Simulation summary

crystal, symmetry, system, method, remark, result
rhombohedral LaLuP2, R-3m, -, DFT (r2SCAN), -, cell volume per atom 24.4 Å^3/atom
trigonal CdZn7S6Se2, P3m1, -, Stillinger-Weber (force field), -, arithmetic mean of the Voigt and Reuss shear moduli 32.38 GPa; isotropic Young's modulus in the Voigt–Reuss–Hill (VRH) scheme 85.75 GPa; second-order elastic constant C11 123.3 GPa; second-order elastic constant C12 58.27 GPa; second-order elastic constant C13 57.97 GPa; second-order elastic constant C33 138.2 GPa
tetragonal CrHfPt6, P4/mmm, -, rMS-RPBEl, -, formation energy from the elements -0.73 eV/atom
orthorhombic Zr2Co2Ni, Immm, -, DFT (r2SCAN), -, cell length a 3.954 Å; cell length b 5.032 Å; lattice parameter c 7.488 Å; density 8.004 g/cm3; average nearest-neighbor distance 2.425 Å; shortest center-to-vertex distance in the Co coordination polyhedron 2.274 Å
trigonal Pd2Zn3, P-3m1, (0001) in-plane biaxial strain of +2%, DFT (r2SCAN), -, perpendicular strain ε⊥ along the (0001) normal -1.319 %
tetragonal EuCoGe3, I4mm, -, DFT-PBEsol, -, largest on-site spin moment 6.442 Bohr magnetons
monoclinic KVSe2O8, C2/m, -, SevenNet-l3i5 (machine-learned potential), -, lowest optical-branch frequency at the BZ center (negative for an imaginary mode) 53.14 cm-1
HfZnBi, I4/mmm, -, vdW-DF, -, average DOS within approximately ±0.2 eV of the Fermi level 0.454 states/eV per atom
Sc2MnCuAl4, Amm2, -, PBEsol+DMFT, -, maximum PM-phase persistent d-shell moment 1.750 Bohr magnetons; maximum equal-time d-shell moment 2.496 Bohr magnetons; quasiparticle mass renormalization 2.427
Be2Ge2P3Bi, C2, -, hybrid DFT (HSE06), -, calculated band-gap energy 0.80 eV
Ca2CuAgNiO2S2, I-4m2, -, DFT (r2SCAN), doubtful, cell volume per atom 15.0 Å^3/atom
orthorhombic ZrSi3C4, Amm2, at the lattice parameters of TiSi3C4, GFN1-xTB (tight binding), -, calculated band-gap energy 1.20 eV
tetragonal Fe7Pb, I4/mmm, -, DFT-PBEsol, -, net magnetization 2.03 μ_B/atom
monoclinic C7H8N4Te, P2_1, (010) in-plane biaxial strain of -3%, HSE06+D3, -, first-shell C bond distance (max.) 1.416 Å
LiVSe2, R3m, "+1.5% biaxial strain in the (0001) plane, other dimensions held", DFT (r2SCAN), -, conduction-band effective mass 0.99 m_e
Mg2SiO4, P-3m1, -1.5% uniaxial strain along [1-100], PET-OMAD-S (machine-learned potential), -, E_strain 1.019 meV atom⁻¹; uniaxial normal stress (compression negative) -2.153 GPa